{"formula": "Ga2InLuO6", "sg": "R3", "xc": "MACE-MPA-0 (machine-learned potential)", "VRH shear modulus G [GPa]": 71.49, "Young's modulus (Voigt–Reuss–Hill average) [GPa]": 188.8, "elastic stiffness constant C11 [GPa]": 293.2, "elastic stiffness constant C12 [GPa]": 148.6, "elastic stiffness constant C13 [GPa]": 114.5, "elastic stiffness constant C33 [GPa]": 250.3}
{"formula": "Nb4As3P", "sg": "C2", "case": "-0.8% biaxial strain in the (010) plane", "xc": "PET-MAD-S 1.6+D3(BJ) (machine-learned potential)", "cell volume per atom [A^3/atom]": 16.7}